Calculated properties

Calculations on Mo(CO)6 adsorbed on a full inhibitor layer of octylphosphonic acid (bound by OctPO3H2 + OH* → PC8H18O3* + H2O; 4.1 per nm²), less one molecule per cell, on amorphous SiO2 with 4.1 OH/nm² (simulation cell cross-section 1.45 nm²) with transition-state theory on rev-vdW-DF2//r2SCAN+rVV10 (remark: not checked against measurements; one patch of a glass that a learned potential made; the reference layer relaxed to a lower form; the slab has a lower form; with estimated vibrations) yield a log10 of the rate coefficient for molecular desorption in s⁻¹ at 150 °C of 12.6. With transition-state theory on r2SCAN+rVV10, we obtain for the reaction MoCl5 → MoCl4* + Cl* at a full inhibitor layer of phenol (bound by phenol → C6H5O* + ½ H2; 5.6 per nm²), less one molecule per cell, on bare TiN(100) surface (1.78 nm² supercell, gas pressure 10 Pa) (remark: not checked against measurements; each molecule is taken to wait as the bound ion; from a constrained structure, not a true saddle; its electronic state is in doubt; the adsorbed precursor is ionized, so this holds only at about one per cell; the top may be a constrained point on the way into the layer; with estimated vibrations) a lg(r_net / s⁻¹) per site, competing pathways excluded, T = 250 °C of -3.5, a lg(r_net / s⁻¹) per site, competing pathways excluded, T = 400 °C of -0.7 and a lg(r_net / s⁻¹) per site, competing pathways excluded, T = 550 °C of -0.8.